Simulation summary

TaBGe₂ [P3m1, #156]
functional: PET-OMat-S (machine-learned potential)
bulk modulus K: 94 GPa

SrZrO₃ [Amm2, #38]
functional: DFT-PBE
remark: doubtful
harmonic average of the effective mass of holes over crystal directions: 1.390 mₑ